Na₂Sr₅Cl₁₂ (#12)
functional: r²SCAN+rVV10 shifted to the HSE06 gap
zero-frequency electronic refractive index: 1.65
optical permittivity ε_opt: 2.73
index of refraction at 589 nm: 1.67
Δn(λ → ∞): 0.016
birefringence at 589 nm: 0.017
Abbe value: 48

Mg₈AuGa₂ (#12)
functional: r2SCAN
Re(ε) at 633 nm: -20
imaginary part of the dielectric function at 633 nm: 33

filled skutterudite BaRu₄P₁₂
functional: r2SCAN
barium 5d density of states at the Fermi energy per eV per barium atom: 0.11
ruthenium 4d density of states at the Fermi energy per eV per ruthenium atom: 0.42
phosphorus 3p density of states at the Fermi energy per eV per phosphorus atom: 0.14

Ba₂RhSn₆ (#164)
functional: r2SCAN
interband ε_2 at 3 eV: 15
interband ε_2 at 5 eV: 7.1

Mg3Ag4Ga (Immm)
functional: r2SCAN
reflectance at a wavelength of 450 nm: 76 %
reflectance at a wavelength of 550 nm: 76 %
reflectance at a wavelength of 633 nm: 77 %
reflectance at a wavelength of 650 nm: 77 %

Gd2O2IBr (P4mm)
functional: r²SCAN+rVV10
absolute value of eQV_zz/h at the iodine nucleus: 38.1 MHz
highest I NQR frequency: 11.4 MHz
principal EFG component V_zz at the Br site: -8.74 ×10²¹ V/m²
η of the EFG at Br: 0.00
absolute value of eQV_zz/h at the bromine nucleus: 65.3 MHz
highest Br NQR frequency: 32.6 MHz

C₂₆H₃₈Ge₂N₄ (#2)
functional: r²SCAN+rVV10
Bader partial charge averaged over N sites: -1.35 e
Bader partial charge averaged over H sites: 0.01 e
Bader partial charge averaged over Ge sites: 1.01 e
Bader partial charge averaged over C sites: 0.11 e

La₂Ir₄CuGe₃ (#115), 193Ir Mössbauer effect
functional: r2SCAN
average isomer shift relative to Ir metal: 0.23 mm/s